First-principles data

Compound	Space group	System	Functional	Result
Ni8Zr5Ti3	I4/mmm	+1.5% shear strain between [100] and [001]	r2SCAN	average nearest-neighbor distance 2.634 Å; d$_{min}$(Zr–first shell) 2.587 Å; distance from Zr to its farthest first-shell neighbor 3.154 Å
Mg$_2$Ge$_3$ZnS$_6$	P2/m	constrained to the Mg$_2$Cd$_3$ZnS$_6$ lattice	r2SCAN	average nearest-neighbor distance 2.662 Å; average of the 6 shortest interatomic distances from the Ge site 2.681 Å
Ba$_2$SOCl$_2$	C2	constrained to the Ca$_2$SOCl$_2$ lattice	HSE06+D3	average nearest-neighbor distance 2.330 Å
Cu$_3$Mg$_3$P$_4$	P$\bar{4}$3m	constrained to the Mg$_3$Cu$_3$As$_4$ lattice	r2SCAN	average nearest-neighbor distance 2.497 Å; average of the 6 shortest interatomic distances from the P site 2.536 Å